Computed values

An As substitutional on Si (As_Si) in 4H-SiC (under growth conditions most conducive to the defect, on the 2a site at (0, 0, 0)) was studied in r2SCAN with HSE06 band edges (remark: further charges may be stable), where its formation energy (charge +1, Fermi level at VBM) equals 0.13 eV and its formation energy (charge 0, Fermi level at VBM) equals 3.22 eV.